First-principles data

amorphous InGaZnO4 (cooled at 270 K/ps), O atom (neighbours Ga at 1.86 Å (which has 4 O), Zn at 2.01 Å (4 O), Zn at 2.06 Å (4 O), In at 2.43 Å (4 O); 5.17 Å from the defect) at an O vacancy holding one H (charge 0; as H on metal; the missing O was bonded to 2 In and 2 Zn; nearest metals Zn at 1.7 Å, Zn at 1.8 Å, Ga at 2.7 Å, In at 2.7 Å and Ga at 3.3 Å) by r2SCAN meta-GGA (remark: not checked against measurements; a learned potential made the glass; it may ionize in a larger cell; this form is never the stable one in HSE06) => isotropic ¹⁷O hyperfine constant a_iso -95.0 MHz, principal value of A(¹⁷O) with the smallest magnitude -84.0 MHz, intermediate-magnitude principal value of the ¹⁷O hyperfine tensor -84.0 MHz, largest-magnitude principal value of the ¹⁷O hyperfine tensor -116 MHz
amorphous oxide with a metal composition of In:Ga:Zn = 1:4:1, O atom (neighbours Ga at 1.84 Å (which has 4 O), Ga at 1.92 Å (5 O), In at 2.15 Å (4 O); 5.39 Å from the defect) at an O vacancy holding one H (charge 0; as H on metal; the missing O was bonded to 3 Ga and 1 Zn; nearest metals Ga at 1.7 Å, Ga at 1.9 Å, Ga at 2.5 Å, Zn at 2.7 Å and Ga at 3.6 Å) by r2SCAN meta-GGA (remark: not checked against measurements; a learned potential made the glass; it may ionize in a larger cell; this form is never the stable one in HSE06) => isotropic ¹⁷O hyperfine constant a_iso -89.0 MHz, principal value of A(¹⁷O) with the smallest magnitude -74.0 MHz, intermediate-magnitude principal value of the ¹⁷O hyperfine tensor -74.0 MHz, largest-magnitude principal value of the ¹⁷O hyperfine tensor -121 MHz